{"formula": "a-In–Ga–Zn–O with cation ratio In:Ga:Zn = 2:3:1", "case": "In atom (bonded to 5 O; 3.53 Å from the defect) at an O vacancy holding two H (charge +2; as one H on metal and a hydroxyl; the missing O was bonded to 2 In and 1 Ga; nearest metals Ga at 1.8 Å, In at 2.1 Å, In at 2.5 Å, Ga at 2.9 Å and Zn at 3.1 Å)", "xc": "DFT-r2SCAN", "remark": "not checked against measurements; a learned potential made the glass; without the cell's charged background, about 0.2 eV higher per unit of positive charge; with the core hole its sign may differ", "ΔEB(In 1s, initial state) with respect to the pristine-film In average [eV]": 0.20, "In 1s binding energy shift without final-state effects, relative to the same atom in the absence of the defect [eV]": 0.01}
{"formula": "In2O3 in the amorphous state", "case": "In atom (bonded to 5 O; 2.96 Å from the defect) at interstitial H (charge +1; as a hydroxyl; nearest metals In at 2.5 Å, In at 2.6 Å, In at 2.6 Å, In at 3.0 Å and In at 3.4 Å)", "xc": "DFT-r2SCAN", "remark": "not checked against measurements; a learned potential made the glass; without the cell's charged background, about 0.2 eV higher per unit of positive charge; with the core hole its sign may differ", "ΔEB(In 1s, initial state) with respect to the pristine-film In average [eV]": 0.44, "In 1s binding energy shift without final-state effects, relative to the same atom in the absence of the defect [eV]": 0.18}
{"formula": "non-crystalline In-Ga oxide of metal composition In:Ga = 2:1", "case": "In atom (bonded to 5 O; 3.63 Å from the defect) at an O vacancy holding two H (charge +2; as one H on metal and a hydroxyl; the missing O was bonded to 1 In and 2 Ga; nearest metals Ga at 2.0 Å, Ga at 2.1 Å, In at 2.4 Å, In at 3.0 Å and Ga at 3.7 Å)", "xc": "DFT-r2SCAN", "remark": "not checked against measurements; a learned potential made the glass; without the cell's charged background, about 0.2 eV higher per unit of positive charge; with the core hole its sign may differ", "ΔEB(In 1s, initial state) with respect to the pristine-film In average [eV]": 0.34, "In 1s binding energy shift without final-state effects, relative to the same atom in the absence of the defect [eV]": 0.38}
{"formula": "non-crystalline In-Zn oxide of metal composition In:Zn = 2:1", "case": "In atom (neighbours O at 2.11, 2.16, 2.17, 2.19, 2.22 and 2.25 Å; nearest metal In at 3.17 Å), defect-free, melt-quenched sample 7", "xc": "DFT-r2SCAN", "remark": "not checked against measurements; a learned potential made the glass", "ΔEB(In 1s, initial state) with respect to the pristine-film In average [eV]": -0.34}
{"formula": "a-In–Ga–Zn–O with cation ratio In:Ga:Zn = 2:1:2", "case": "In atom (bonded to 7 O; 3.26 Å from the defect) at interstitial H (charge -1; as a hydroxyl; nearest metals Zn at 2.4 Å, Zn at 2.5 Å, In at 2.7 Å, In at 2.9 Å and In at 3.0 Å)", "xc": "DFT-r2SCAN", "remark": "not checked against measurements; a learned potential made the glass; it may ionize in a larger cell; metals trap two of the electrons, and in HSE06 such forms are almost never as stable as charge +1; includes a lasting rearrangement of the glass; without the cell's charged background, about 0.2 eV higher per unit of positive charge; with the core hole its sign may differ", "ΔEB(In 1s, initial state) with respect to the pristine-film In average [eV]": -0.06, "In 1s binding energy shift without final-state effects, relative to the same atom in the absence of the defect [eV]": -0.01}
{"formula": "non-crystalline In-Ga oxide of metal composition In:Ga = 3:1", "case": "In atom (bonded to 4 O; 2.73 Å from the defect) at interstitial H (charge +1; as a hydroxyl; nearest metals Ga at 2.4 Å, In at 2.6 Å, In at 2.7 Å, In at 2.9 Å and In at 3.1 Å)", "xc": "DFT-r2SCAN", "remark": "not checked against measurements; a learned potential made the glass; without the cell's charged background, about 0.2 eV higher per unit of positive charge; with the core hole its sign may differ", "ΔEB(In 1s, initial state) with respect to the pristine-film In average [eV]": 0.37, "In 1s binding energy shift without final-state effects, relative to the same atom in the absence of the defect [eV]": 0.16}
{"formula": "amorphous In-Zn oxide (In:Zn = 1:1)", "case": "In atom (bonded to 6 O; 3.51 Å from the defect) at interstitial H (charge -1; as H on metal; nearest metals In at 1.8 Å, In at 2.7 Å, Zn at 2.9 Å, In at 2.9 Å and Zn at 3.5 Å)", "xc": "DFT-r2SCAN", "remark": "not checked against measurements; a learned potential made the glass; the structure isn't a minimum in HSE06; usually not the lowest form at this charge; without the cell's charged background, about 0.2 eV higher per unit of positive charge; with the core hole its sign may differ", "ΔEB(In 1s, initial state) with respect to the pristine-film In average [eV]": -0.61, "In 1s binding energy shift without final-state effects, relative to the same atom in the absence of the defect [eV]": -0.03}
{"formula": "non-crystalline In-Ga oxide of metal composition In:Ga = 1:5", "case": "In atom (bonded to 6 O; 3.66 Å from the defect) at interstitial H (charge -1; as a hydroxyl; nearest metals Ga at 2.4 Å, In at 2.6 Å, Ga at 2.7 Å, Ga at 2.9 Å and Ga at 2.9 Å)", "xc": "DFT-r2SCAN", "remark": "not checked against measurements; a learned potential made the glass; metals trap two of the electrons, and in HSE06 such forms are almost never as stable as charge +1; without the cell's charged background, about 0.2 eV higher per unit of positive charge; with the core hole its sign may differ", "ΔEB(In 1s, initial state) with respect to the pristine-film In average [eV]": -0.54, "In 1s binding energy shift without final-state effects, relative to the same atom in the absence of the defect [eV]": 0.03}
{"formula": "amorphous In-Ga-Zn oxide (In:Ga:Zn = 2:1:3)", "case": "In atom (bonded to 6 O; 3.67 Å from the defect) at interstitial H (charge -1; as H on metal; nearest metals Zn at 1.7 Å, In at 1.9 Å, Zn at 2.9 Å, Zn at 3.4 Å and Ga at 3.5 Å)", "xc": "DFT-r2SCAN", "remark": "not checked against measurements; a learned potential made the glass; usually not the lowest form at this charge; includes a lasting rearrangement of the glass; without the cell's charged background, about 0.2 eV higher per unit of positive charge; with the core hole its sign may differ", "ΔEB(In 1s, initial state) with respect to the pristine-film In average [eV]": -0.41, "In 1s binding energy shift without final-state effects, relative to the same atom in the absence of the defect [eV]": -0.34}
{"formula": "a-In–Ga–Zn–O with cation ratio In:Ga:Zn = 2:1:1", "case": "In atom (bonded to 5 O; 3.22 Å from the defect) at an O vacancy holding one H (charge -1; as H on metal; the missing O was bonded to 1 In, 2 Ga and 1 Zn; nearest metals Ga at 1.6 Å, Ga at 1.6 Å, Zn at 2.1 Å, In at 2.1 Å and In at 3.7 Å)", "xc": "DFT-r2SCAN", "remark": "not checked against measurements; a learned potential made the glass; it may ionize in a larger cell; metals trap two of the electrons, and in HSE06 such forms are almost never as stable as charge +1; without the cell's charged background, about 0.2 eV higher per unit of positive charge; with the core hole its sign may differ", "ΔEB(In 1s, initial state) with respect to the pristine-film In average [eV]": 0.34, "In 1s binding energy shift without final-state effects, relative to the same atom in the absence of the defect [eV]": -0.06}
{"formula": "a-In–Ga–Zn–O with cation ratio In:Ga:Zn = 10:1:1", "case": "In atom (bonded to 6 O; 3.24 Å from the defect) at interstitial H (charge -1; as H on metal; nearest metals In at 1.8 Å, Zn at 2.2 Å, In at 2.8 Å, In at 3.2 Å and In at 3.2 Å)", "xc": "DFT-r2SCAN", "remark": "not checked against measurements; a learned potential made the glass; usually not the lowest form at this charge; includes a lasting rearrangement of the glass; without the cell's charged background, about 0.2 eV higher per unit of positive charge; with the core hole its sign may differ", "ΔEB(In 1s, initial state) with respect to the pristine-film In average [eV]": -0.11, "In 1s binding energy shift without final-state effects, relative to the same atom in the absence of the defect [eV]": -0.09}
{"formula": "a-In–Ga–Zn–O with cation ratio In:Ga:Zn = 4:2:3", "case": "In atom (bonded to 6 O; 3.96 Å from the defect) at an O vacancy with one H 3.5 Å away (charge -1; as H on metal; the missing O was bonded to 3 In and 1 Zn; the metals nearest to the vacant site are In at 1.9 Å, In at 2.2 Å, In at 2.2 Å, In at 2.4 Å and Zn at 2.9 Å)", "xc": "DFT-r2SCAN", "remark": "not checked against measurements; a learned potential made the glass; it may ionize in a larger cell; metals trap two of the electrons, and in HSE06 such forms are almost never as stable as charge +1; without the cell's charged background, about 0.2 eV higher per unit of positive charge; with the core hole its sign may differ", "ΔEB(In 1s, initial state) with respect to the pristine-film In average [eV]": -0.07, "In 1s binding energy shift without final-state effects, relative to the same atom in the absence of the defect [eV]": -0.10}
{"formula": "amorphous In-Ga oxide (In:Ga = 1:1)", "case": "In atom (bonded to 6 O and 1 H; to 6 O without the defect; 2.02 Å from the defect) at interstitial H (charge -1; as H on metal; nearest metals Ga at 1.5 Å, In at 2.0 Å, In at 2.8 Å, Ga at 3.1 Å and In at 3.5 Å)", "xc": "DFT-r2SCAN", "remark": "not checked against measurements; a learned potential made the glass; usually not the lowest form at this charge; without the cell's charged background, about 0.2 eV higher per unit of positive charge; with the core hole its sign may differ", "ΔEB(In 1s, initial state) with respect to the pristine-film In average [eV]": -0.19, "In 1s binding energy shift without final-state effects, relative to the same atom in the absence of the defect [eV]": 0.23}
{"formula": "a-In–Ga–Zn–O with cation ratio In:Ga:Zn = 1:1:2", "case": "In atom (bonded to 5 O; 3.01 Å from the defect) at an O vacancy holding one H (charge -1; as H on metal; the missing O was bonded to 1 Ga and 2 Zn; nearest metals Zn at 1.6 Å, Ga at 1.7 Å, Zn at 2.1 Å, Zn at 3.2 Å and Ga at 3.3 Å)", "xc": "DFT-r2SCAN", "remark": "not checked against measurements; a learned potential made the glass; it may ionize in a larger cell; metals trap two of the electrons, and in HSE06 such forms are almost never as stable as charge +1; without the cell's charged background, about 0.2 eV higher per unit of positive charge; with the core hole its sign may differ", "ΔEB(In 1s, initial state) with respect to the pristine-film In average [eV]": 0.03, "In 1s binding energy shift without final-state effects, relative to the same atom in the absence of the defect [eV]": -0.07}
{"formula": "non-crystalline In-Zn oxide of metal composition In:Zn = 1:2", "case": "In atom (with a share of the trapped electrons; neighbours O at 2.18, 2.21, 2.22 and 2.35 Å; nearest metal Zn at 2.65 Å; 1.7 Å from the defect) at an O vacancy (charge 0; the missing O was bonded to 2 In and 2 Zn; nearest metals In at 1.7 Å, Zn at 2.1 Å, Zn at 2.4 Å, In at 2.6 Å and Zn at 3.2 Å)", "xc": "DFT-r2SCAN", "remark": "not checked against measurements; a learned potential made the glass; it may ionize in a larger cell; with the core hole its sign may differ", "ΔEB(In 1s, initial state) with respect to the pristine-film In average [eV]": 0.31, "In 1s binding energy shift without final-state effects, relative to the same atom in the absence of the defect [eV]": 0.17}
{"formula": "a-In–Ga–Zn–O with cation ratio In:Ga:Zn = 3:1:2", "case": "In atom (bonded to 6 O; 2.79 Å from the defect) at an O vacancy with one H 3.3 Å away (charge -1; as H on metal; the missing O was bonded to 3 In and 1 Zn; the metals nearest to the vacant site are In at 1.7 Å, In at 2.1 Å, In at 2.5 Å, In at 2.7 Å and Zn at 3.7 Å)", "xc": "DFT-r2SCAN", "remark": "not checked against measurements; a learned potential made the glass; it may ionize in a larger cell; metals trap two of the electrons, and in HSE06 such forms are almost never as stable as charge +1; without the cell's charged background, about 0.2 eV higher per unit of positive charge; with the core hole its sign may differ", "ΔEB(In 1s, initial state) with respect to the pristine-film In average [eV]": -0.12, "In 1s binding energy shift without final-state effects, relative to the same atom in the absence of the defect [eV]": 0.43}